Calculated properties

Crystal & System & Functional & Remark & Result \\
\hline
β-N4Si3 & point defect V_{N}, charge 0, spin 1/2, on the N site with 3 Si at a mean 1.73 Å, about Cs symmetry, nucleus: Si with 3 N at 1.76 to 1.80 Å, 3.02 Å from the atom with the most spin & hybrid DFT (HSE06) & the isotropic part lacks core polarization & isotropic hyperfine constant a(²⁹Si) -161 MHz; anisotropic HF interaction constant b for ²⁹Si (defined by A∥ = a + 2b) -11.5 MHz \\
single gas-phase pair of neutral Mo and In atoms & lowest-energy state found, with respect to the isolated atoms & scalar-relativistic Hartree-Fock & not checked against measurements & potential energy of interaction with the atoms 2.4 Å apart 1.133 eV; potential energy of interaction with the atoms 2.6 Å apart 0.365 eV \\